Compound; Symmetry; Case; Theory; Remark; Result
SrIn₂N₂; P6₃/mmc, #194; -; r²SCAN + spin-orbit coupling; The undoped crystal's own electrons and holes change the coefficient by 10 μV/K or more up to 10¹⁹ per cm³ at 900 K, and the second set's often at heavier doping and lower temperature too. Those values hang on the gap, and on giving electrons and holes the same relaxation time. r2SCAN usually makes a gap too narrow. HSE06 gives these bands a gap of 1.12 eV; intrinsic conductivity normalised by the relaxation time τ at 300 K 1e-05 ×10¹⁸ per Ω m s
Ca₂Hf₇O₁₆; R3̄, #148; V(O), 6c site at fractional coordinates (0, 0, 0.43), growth optimized for forming this defect; r²SCAN with HSE06 band edges; further charges may be stable; energy of formation for net charge 0 with the electron chemical potential at the VBM 0.53 eV
ZnAl₂B₂₈; P1, #1; -; r²SCAN + spin-orbit coupling; The undoped crystal's own electrons and holes change the coefficient by 10 μV/K or more up to 10¹⁹ per cm³ at 900 K, and the second set's often at heavier doping and lower temperature too. Those values hang on the gap, and on giving electrons and holes the same relaxation time. r2SCAN usually makes a gap too narrow. HSE06 gives these bands a gap of 1.27 eV; Seebeck coefficient at zero doping and T = 900 K -32 μV/K
La2MgGeO6; R-3; electrons; HSE06 + spin-orbit coupling; -; "thermoelectric power at 600 K and a carrier density of 1e+18 cm⁻³ -658 μV/K; thermoelectric power at 600 K and a carrier density of 1e+19 cm⁻³ -460 μV/K; thermoelectric power at 600 K and a carrier density of 1e+20 cm⁻³ -264 μV/K; thermoelectric power at 600 K and a carrier density of 1e+21 cm⁻³ -91 μV/K"
amorphous Al₀.₈Lu₀.₂O₁.₅ gate dielectric on Si; -; -; r²SCAN; "a learned potential made the glass; this method failed its lab check"; "mass density of the insulator 4.456 g/cm^3; electronic dielectric constant of the gate insulator 2.887"
ZnBeGe2N4; I-4; Mn on Zn's site, in equilibrium with the phases into which the crystal would decompose; r²SCAN with HSE06 band edges; -; E_form (E_F at midgap) 0.72 eV
Ni₁₄RhCu; Amm2, #38; -; r²SCAN + spin-orbit coupling; -; "Rh orbital moment for magnetization along the b axis 0.037 μ_B; m_orb(Rh) for M ∥ c 0.045 μ_B"
HfGa₂; I4₁/amd, #141; conduction electrons; HSE06 + spin-orbit coupling; -; thermoelectric power at 600 K and a carrier density of 1e+20 cm⁻³ 8 μV/K
CoNi₆Pt₅; Immm, #71; -; r²SCAN; -; "asymmetry parameter η of the Co EFG tensor 0.98; highest pure quadrupole resonance frequency of cobalt 4.56 MHz"
Sc₆CrSb₂; P6̄2m, #189; -; r²SCAN; -; "Curie temperature 611 K; mean-field critical temperature 748 K; paramagnetic Curie temperature θ_p 748 K; energy span of the magnon dispersion 180 meV"
InSiSe₃; C2/m, #12; Cl(Se), Wyck. 4i, x/a = 0.31, y/b = 0, z/c = 0.39; HSE06; further charges may be stable; "ε(−1/+1) − E_v 1.17 eV; E_c − ε(−1/+1) 0.09 eV"
Rb₂BaOs₂O₇; I4/mmm, #139; 189Os Mössbauer spectroscopy; r²SCAN; -; "electric quadrupole interaction parameter eQV_zz for osmium -12.67 mm/s; principal component of the electric field gradient at the osmium site -17.8 ×10²¹ V/m²; asymmetry parameter η of the Os EFG tensor 0.00"
CuAuNb₂S₄; P3̄m1, #164; -; r²SCAN; -; "principal component of the electric field gradient at the gold site -40.7 ×10²¹ V/m²; asymmetry parameter η of the Au EFG tensor 0.00"
Ti3Nb3Ir2; R32; -; r²SCAN; -; "principal component of the electric field gradient at the iridium site -1.15 ×10²¹ V/m²; asymmetry parameter η of the Ir EFG tensor 0.00; magnitude of e²qQ/h at the Ir site 22.7 MHz; highest pure quadrupole resonance frequency of iridium 11.3 MHz"
MoSi₂(001)/BAs(100); -; -; r²SCAN+rVV10 with HSE06 band edges; this method failed a lab check: a barrier's change between two metals on one substrate; "n-SBH 1.37 eV; p-SBH 0.38 eV"
InNbO₄; P2/c, #13; Ti(Nb), in the growth limit that most favours this defect; r²SCAN with HSE06 band edges; further charges may be stable; E_form (E_F at midgap) 0.53 eV